Simulation summary

* an O vacancy near the interface of amorphous HfO2 on amorphous In3GaZn2O8, 2.0 Å into the amorphous HfO2 from interface 1, at a site bonded to 2 Hf + 1 Zn: HISS (remark: one site in one model; a metastable level in HSE06; the carrier is trapped on other atoms nearby; not converged with the cell's size; the same calculation in HSE06 missed its lab check) thermodynamic charge-state transition energy (+1/0) measured from the valence band top of amorphous In3GaZn2O8 2.82 eV
* missing O atom near the interface of amorphous Al2O3 with amorphous In3GaZn2O8, interface 2, depth 5.2 Å into a-Al2O3, 3 aluminum neighbors: HSE06 hybrid DFT (remark: one site in one model; one charge is only metastable; the glass itself may hold the carrier; this method missed its lab check) thermodynamic charge-state transition energy (+1/0) measured from the valence band top of amorphous In3GaZn2O8 2.81 eV, (+1/0) charge transition level below the CBM of amorphous In3GaZn2O8 -0.55 eV, thermodynamic charge-state transition energy (+1/0) measured from the valence band top of amorphous Al2O3 3.07 eV, (+1/0) charge transition level below the CBM of amorphous Al2O3 2.37 eV